We ran r²SCAN on the (100) surface of Al5PAs4 (Imm2) (8.0 Å film) and found that its valence band maximum below the vacuum level is 5.74 eV. We ran GGA-PBEsol on a film with its surfaces parallel to the (11-20) planes of ordered In0.5Al0.5N (thickness ≈ 8 Å, indices referred to the ordered cell) and found that its valence band maximum below the vacuum level is 5.35 eV.